Compound, Space group, Case, Method, Mean outward shift of the defect site's first shell of neighbours [Å], Largest shift of a host atom [Å]
intermetallic YCu₆Ga₆, #12, "neutral vacancy on the Cu sublattice (VCu) (site 2 of 2), 26 atoms/cell", DFT-r2SCAN, -0.059, 0.108
barium niobium arsenide (BaNbAs), #129, "neutral As-on-Nb antisite (AsNb), 24 atoms/cell", DFT-r2SCAN, -0.031, 0.289
intermetallic In₅Sn₂Bi₄, #10, "neutral Bi-on-Sn antisite (BiSn), 33 atoms/cell", DFT-PBEsol, 0.079, 0.273
Au5AgGa, P4/mmm, "neutral Ga-on-Ag antisite, 28-atom cell", DFT-r2SCAN, -0.019, 0.024